DFT results

bare Ru(0001), reaction CoCp(CO)2 → Co(C5H5)(CO)* + CO* (CoCp(CO)2 = dicarbonyl(cyclopentadienyl)cobalt) at a full inhibitor layer of acetylacetone (enol) (bound by Hacac → C5H7O2* + ½ H2; 2.5 per nm²), 1.57 nm² cell by r²SCAN+rVV10 (remark: the inhibitors move aside, over an unknown barrier) => dTS(Co–C), reacting atoms 2.50 angstrom, dTS(Co–Ru), reacting atoms 2.56 angstrom, dTS(C–Ru), reacting atoms 2.20 angstrom